Simulation summary

We ran DFT (r2SCAN) on Ag5Sn (R32) and found that its volume is 18.2 Å³ per atom.
We ran DFT-PBEsol on a (100) slab of Ti3GaC (P4/mbm) (film thickness 8.7 Å) and found that its surface energy is 2.50 J/m².
When Hf3TaPt4Si4 (Pm) is calculated with DFT (r2SCAN), the formation energy is -1.06 eV per atom.
We ran DFT-PBEsol on La2Cr4SiGe3C2 (I4mm) and found that its density is 7.153 g/cm³, its mean distance to the nearest neighbour is 2.279 Å, its lattice constant a is 5.647 Å, its lattice constant c is 11.00 Å, its mean distance from Si to its 14 nearest neighbours is 2.877 Å and its mean distance from Ge to its 14 nearest neighbours is 2.899 Å.
When In substituting for Mo in MoP2 (Cmc21) (12.5% In) is calculated with DFT (LDA), the density of states within about 0.4 eV of the Fermi level is 0.268 states/eV per atom.
We ran MACE-MPA-0 (machine-learned potential) on titanium-site vanadium in TiSiC2 (Pmc21) (on 1 of 8 sublattice sites) and found that its substitution energy is 0.69 eV.
We ran hybrid DFT (HSE06) on gold-site nickel (Ni_Au) in La2Au (Pnma) (on 1 of 8 sublattice sites) (remark: doubtful: it includes the strain energy of another functional's geometry) and found that its substitution energy is 1.22 eV.
We ran PBEsol+DMFT on a neutral Au-on-Cr antisite in CrAu2 (I4/mmm) (24-atom cell) and found that its largest lasting moment of a d shell in the paramagnet is 4.413 μB and its largest instantaneous moment of a d shell is 4.486 μB.
We ran r2SCAN+rVV10 on Ga substituting for B in Ba4B2N4O (Cmce) (1 in 8) (remark: doubtful: it includes the strain energy of another functional's geometry) and found that its substitution energy is 3.89 eV.
When the (001) surface of HfCrAl4 (Pmma) (13.1 Å film) is calculated with hybrid DFT (HSE06), the net magnetic moment is 0.51 μB per atom.
We ran DFT-PBEsol on Sr2Pt4Ga3As (C222) and found that its density of states within about 0.4 eV of the Fermi level is 0.393 states/eV per atom.
When barium-site hafnium (Hf_Ba) in Ba2LaTaO6 (R-3) (on 1 of 8 sublattice sites) is calculated with DFT-PBEsol, the substitution energy is 3.28 eV.
We ran HSE06+D3 on Bi2SeS3 (Cm) and found that its calculated band gap is 1.74 eV.
We ran DFT (r2SCAN) on a neutral carbon vacancy (V_C) in CrNbCN (P4/mmm) (32-atom supercell, referenced to the pure elements) (remark: doubtful: it includes the strain energy of another functional's geometry) and found that its formation energy is 0.69 eV.
We ran hybrid DFT (HSE06) on zirconium-site tantalum (Ta_Zr) (14-fold site) in Zr6CoGa2 (P-62m) (doped with 5.56% tantalum) and found that its density of states within about 0.4 eV of the Fermi level is 0.791 states/eV per atom.
When Cr5Al (P4/mmm) is calculated with PBEsol+DMFT, the largest lasting moment of a d shell in the paramagnet is 1.107 μB, the largest instantaneous moment of a d shell is 2.357 μB and the mass enhancement of the quasiparticles is 1.956.